pristine monoclinic ZrO₂(1̄11), surface Zr atom (bonded to 6 O and H, and to C of the adsorbate; 1.5 Å below the adsorbate-free surface's top heavy atom) beside intact adsorbed Zr(NEtMe)4, surface coverage 0.75 nm⁻² by PBEsol ΔSCF on r²SCAN+rVV10 geometries (remark: its lab check passed, but had no case like this; its calibration, in a metal, may not carry over; less sure, as electrons probably drifted into a level that the hole pulls down; less sure for a transition metal in a compound) → Zr 3d5/2 binding energy (referenced to the vacuum level of the adsorbate-free surface, calibrated to one measured line) 186.31 eV